DFT results

Task: estimate the SevenNet-0 (machine-learned potential) result for trigonal Cu2Pt3 (space group #164) (remark: without LO-TO splitting).
Answer: highest-frequency Γ mode without LO–TO splitting 239 cm^-1

Q: What does PBEsol give for Ca2VO4 (space group Pbam) (remark: without LO-TO splitting)?
A: The highest-frequency Γ mode without LO–TO splitting is 689 cm^-1.

Task: estimate the EAM (force field) result for monoclinic Ag5Zr (space group #12) (remark: without LO-TO splitting).
Answer: highest-frequency Γ mode without LO–TO splitting 197 cm^-1

Task: estimate the PBEsol result for orthorhombic Ni4Fe3 (space group #71) (remark: without LO-TO splitting).
Answer: highest-frequency Γ mode without LO–TO splitting 297 cm^-1